Within r2SCAN+rVV10, CuCo2Nb3 [P-3m1, #164] (uniaxial strain ε = -2% along [11-20]) is found to have a DOS within ~0.2 eV of EF of 0.788 states/eV per atom, a ΔE vs. the undeformed cell of 3.723 meV/atom and a σ (uniaxial, tension positive) of -4.223 GPa. Within LDA, Al5Ag [C2/m, #12] is found to have a DOS within ~0.2 eV of EF of 0.385 states/eV per atom. AlGaCuTa [Pmmm, #47] was studied in r2SCAN, where its DOS within ~0.2 eV of EF equals 0.222 states/eV per atom, its avg. Fermi velocity vF equals 7.229 10⁵ m/s, its direction-averaged Drude plasma frequency equals 5.197 eV and its bulk resistivity × MFP, directional mean equals 16.35 10⁻¹⁶ Ω m². Within HSE06, MnPdO2 [R-3m, #166] (remark: doubtful: the run may have ended in a false, metastable or unconverged electronic or spin state) is found to have a DOS within ~0.2 eV of EF of 0.281 states/eV per atom and a spin polarization near EF of 68.04 %. Within optPBE-vdW, Ag2RhMg3 [P4/mmm, #123] is found to have a DOS within ~0.2 eV of EF of 0.306 states/eV per atom. AuAsTe4 [C2/m, #12] (uniaxial strain ε = +1.5% along [100]) was studied in HSE06, where its DOS within ~0.2 eV of EF equals 0.486 states/eV per atom. Pb5SnSi2 [I-4, #82] was studied in HSE06, where its DOS within ~0.2 eV of EF equals 0.114 states/eV per atom. Within SOGGA, AuCoBa2N [P4/mmm, #123] (under 3 GPa pressure) is found to have a DOS within ~0.2 eV of EF of 0.427 states/eV per atom. Within r2SCAN, Si3C [Pmn21] (-0.5% biaxial strain in the (100) plane) is found to have a DOS within ~0.2 eV of EF of 0.062 states/eV per atom, a ΔE vs. the undeformed cell of 0.818 meV/atom and an average in-plane normal stress (+ tensile, − compressive) of -1.787 GPa. Within HSE06, Al3NiSc3Si2 [P-62m, #189] is found to have a DOS within ~0.2 eV of EF of 0.331 states/eV per atom. Ta2V3Fe [R-3m] was studied in MS-PBEl, where its DOS within ~0.2 eV of EF equals 0.833 states/eV per atom. Hg4S3Se [I4/mmm, #139] (fixed Cd4S3Se cell) was studied in HSE06, where its DOS within ~0.2 eV of EF equals 0.335 states/eV per atom. TiCo2Ga [Fm-3m] (+3% biaxial strain in the (001) plane) was studied in r2SCAN-L, where its DOS within ~0.2 eV of EF equals 0.394 states/eV per atom, its avg. Fermi velocity vF equals 2.920 10⁵ m/s, its spin polarization near EF equals 91.73 %, its maximum atom-resolved spin moment equals 0.668 μ_B, its ΔE vs. the undeformed cell equals 11.91 meV/atom and its average in-plane normal stress (+ tensile, − compressive) equals 6.399 GPa. Within r2SCAN, PbSnGa2Sr3 [Imm2, #44] (fixed Sr3Ga2SnGe cell) is found to have a DOS within ~0.2 eV of EF of 0.259 states/eV per atom. Sn2NiBa [R-3m, #166] (fixed BaPdSn2 cell) was studied in LDA, where its DOS within ~0.2 eV of EF equals 0.422 states/eV per atom and its avg. Fermi velocity vF equals 5.359 10⁵ m/s. Within r2SCAN+rVV10, Sn2Si3 [Cm] (on the lattice of Ge2Si3) is found to have a DOS within ~0.2 eV of EF of 0.070 states/eV per atom.